At the rev-vdW-DF2 level, the band of the rock of CH3 bonded to Si (the highest in wavenumber of 3 such; 3 modes per cell) at the reacting site before the step O-SiMe3* + HfCl4 → O-HfCl3* + SiMe3Cl (earlier: SiMe3(NMe2) binds at O-H and loses NMe2 as HNMe2) on α-cristobalite SiO2(101) with a single-silanol density of 4.9 nm⁻² (1.6 nm² cell) (remark: such values missed their lab check in r2SCAN+rVV10) shows an intensity-weighted mean harmonic frequency of 839 cm-1.

According to rev-vdW-DF2, the band of the symmetric Ru-O stretch of O bonded to three Ru (the higher in wavenumber of 2 such; one mode per cell) at the reacting site after the step RuO4 → RuO3* + O* on clean (0001) surface of ruthenium (1.0 nm² cell) (remark: such values missed their lab check in r2SCAN+rVV10; the product may have lower forms) has a harmonic vibrational frequency of 554 cm-1.

According to r²SCAN+rVV10, the band of the Hf-Cl stretch of Cl bonded to Hf (one mode per cell) at the reacting site after the step O-H* + O-HfCl3* → (O)2HfCl2* + HCl (earlier: HfCl4 binds at O-H and loses Cl as HCl; one surface proton had also moved) on hydroxylated m-HfO2(001) with 7.6 bridging OH/nm² (1.1 nm² cell) (remark: such values missed their lab check in r2SCAN+rVV10; the product may have lower forms; less sure, as it couples to atoms that were held) has a harmonic vibrational frequency of 369 cm-1 and a harmonic vibrational frequency upon H-to-D isotopic substitution of 366 cm-1.

According to DFT-PBEsol, the band of the C-C stretch of CH bonded to two C and Hf (mixed with the bend of CH bonded to two C and Hf; C-C stretch of CH3 bonded to C; the highest in wavenumber of 3 such; 2 modes per cell) at the reacting site after the step Si-H* + Hf(MeCp)2Me(OMe) → Si-Hf(MeCp)2(OMe)* + CH4 on Si(100)-(2×1), with one H on each dimer atom (1.2 nm² cell) (remark: the product may have lower forms) has an intensity-weighted mean harmonic frequency of 1496 cm-1.